{"compound": "HfNbSi8Ti2Zr4", "space_group": "Pm", "method": "PET-OMAD-S (machine-learned potential)", "average volume per atom [Å³/atom]": 16.3}